Simulation summary

compound; case; functional; remark; result
CH2CH(CH2)O* + O* -> CH2CH(CH)O* + OH* on Ir (100); -; RPBE//rev-vdW-DF2; not checked against measurements; surface reaction energy ΔE, each adsorbate in its own cell -0.06 eV
otherwise clean Ge(001)-(2×1) surface; "reaction Si2H5* → SiH2* + SiH3* (decomposition of an adsorbed fragment; the group's SiH3 moves to a surface Ge atom that is bonded to its site, and its Si atom bonds to a surface Ge atom that is bonded to its site) at neighbouring atoms of two dimers in one row (Ge-Si2H5 and Ge-H), 2.56 nm² surface cell"; r2SCAN+rVV10; not checked against measurements; energy of reaction to the product, lowest-energy site found -0.33 eV
CHCCHCHCHCCH* + O* -> CHCCHCHCHCC* + OH* on Rh (100); -; r2SCAN+rVV10//rev-vdW-DF2; not checked against measurements; surface reaction energy ΔE, each adsorbate in its own cell 0.16 eV
breakdown of CH2CC already adsorbed on Si/Ti-terminated Ti5Si3(0001) into CH2* and C2*; -; optB88-vdW//rev-vdW-DF2; "not checked against measurements; the program warned about an electronic state; an adsorbed atom has sunk below the surface"; surface reaction energy ΔE, each adsorbate in its own cell -1.64 eV
Ru(0001), with a quarter layer of O in hcp hollows (2×2); "etch step *Ru + *OH + HF(g) → *Ru-F + H2O(g) (HF turning OH into H2O; once the site has reacted with 1 HF), 1.01 nm² surface cell"; rev-vdW-DF2//r2SCAN+rVV10; "not checked against measurements; other bonds change too"; ΔE_rxn (separated reactants → separated products, most favourable site found) 0.24 eV
the reaction AlH(CH3)* → AlH* + CH3* on Al-terminated D023-ZrAl3(110); -; optB88-vdW//rev-vdW-DF2; this method puts whole depositions too far uphill; surface reaction energy ΔE, each adsorbate in its own cell 0.39 eV
reaction AlH2(Me-amd)* → AlH(Me-amd)* + H* on Al/Cu-terminated η2-CuAl(001) (axes b < c < a); Me-amd: N,N'-dimethylacetamidinate; optB88-vdW//rev-vdW-DF2; this method puts whole depositions too far uphill; surface reaction energy ΔE, each adsorbate in its own cell -0.25 eV
clean GaAs(110) surface; "etch step *GaCl2 + Cl2(g) → *GaCl2-Cl + Cl (on 1 As), where Cl is shared with Ga (Cl2 splitting its Cl-Cl bond; once the site has reacted with 2 Cl2), 1.35 nm² surface cell"; HSE06-D3(BJ)//r2SCAN+rVV10; not checked against measurements; reaction energy from separated reactants to product -3.16 eV
2×1-reconstructed Si(001) with all other surface sites terminated by H; "reaction Ga(CH3)2* + H* → GaCH3* + CH4(g) (elimination from an adsorbed fragment; the group's CH3 leaves with the other site's H, and its Ga atom bonds to that site) at the two atoms of one dimer (Si-Ga(CH3)2 and Si-H), 2.36 nm² supercell"; r2SCAN+rVV10; not checked against measurements; "reaction energy to the separated products 0.90 eV; reaction energy to the adsorbed products, before desorption 0.70 eV; E_des of the gas-phase product 0.19 eV"
amorphous LaAlO3; reaction La-O + HCl → La-Cl + H-O of one molecule with one La-O bond, at one 2.43 Å bond picked as typical, with the attacked La bonded to 8 O, and the leaving O to 4 La at angles of 103°, 105° and 110° to the bond; r2SCAN+rVV10; "this method missed its lab check on reaction energies; a learned potential made the glass; other bonds change too; the search is unsure in glasses with a metal; the molecule falls apart with no barrier; the attacked bond doesn't fully break; includes a lasting rearrangement of the glass"; E(product) − E(empty glass) − E(free molecule) -0.34 eV
reaction Al(dmap)I* → AlI* + dmap* on Al-terminated Ni2Al3(10-11); dmap: 1-dimethylamino-2-propoxide; RPBE//rev-vdW-DF2; this method puts whole depositions too far uphill; surface reaction energy ΔE, each adsorbate in its own cell -0.24 eV
ligand detachment step Al(N(CH3)3)(a) → Al(a) + N(CH3)3(a) on the Pt(111) slab; -; rev-vdW-DF2; this method puts whole depositions too far uphill; surface reaction energy ΔE, each adsorbate in its own cell 0.60 eV